DFT results

Q: What does r2SCAN+SOC give for the Cu1 Te3 Ti1 Tl1(010) surface (space group P2₁/m, No. 11) (3.9 Å slab)?
A: The IP is 5.48 eV.

Task: estimate the HSE06 hybrid DFT result for the (010) face of iron(II) diphosphate (Fe₂P₂O₇) (space group C2/m, No. 12) (8.0 Å slab) (remark: doubtful: the cells may differ in a second way, such as a distortion that only some of them made, so their differences needn't come from the stated change).
Answer: IP 5.83 eV

Task: estimate the HSE06 hybrid DFT result for the Nb1 P2 Ta1(010) surface (space group Pc, No. 7) (9.4 Å slab).
Answer: IP 4.08 eV

Q: What does r2SCAN+rVV10 give for the (010) face of discandium trisulfide (Sc₂S₃) (space group Fddd, No. 70) (10.3 Å slab)?
A: The IP is 5.84 eV.